Computed values

We ran PBEsol on intermetallic YScCuIn (F-43m) and found that its wavenumber of the lowest-lying optical phonon at the Brillouin zone centre (negative if imaginary) is 50.39 cm^-1.

We ran LDA on cassiterite (stannic oxide) (+3% biaxial strain in the (100) plane) and found that its wavenumber of the lowest-lying optical phonon at the Brillouin zone centre (negative if imaginary) is 126.4 cm^-1.

We ran HISS on the scandium palladium copper germanide ScPdCuGe2 (I-4m2) and found that its wavenumber of the lowest-lying optical phonon at the Brillouin zone centre (negative if imaginary) is 99.52 cm^-1.

When the indium aluminum gallium nitride In4AlGaN6 (Pm) (+2% uniaxial strain along [100]) is calculated with r²SCAN, the wavenumber of the lowest-lying optical phonon at the Brillouin zone centre (negative if imaginary) is 77.76 cm^-1.

When the lutetium indium sulfide Lu3InS (Pm-3m) is calculated with PBEsol, the wavenumber of the lowest-lying optical phonon at the Brillouin zone centre (negative if imaginary) is 59.87 cm^-1.

When diantimony trioxide (Sb2O3) (P31c) is calculated with HSE06, the wavenumber of the lowest-lying optical phonon at the Brillouin zone centre (negative if imaginary) is 46.19 cm^-1.

We ran PBEsol on GaAl4AsSb4 (R3m) and found that its wavenumber of the lowest-lying optical phonon at the Brillouin zone centre (negative if imaginary) is 36.09 cm^-1.

We ran r²SCAN on ordered In0.2Al0.8As0.4P0.6 (R3m) and found that its wavenumber of the lowest-lying optical phonon at the Brillouin zone centre (negative if imaginary) is 50.59 cm^-1.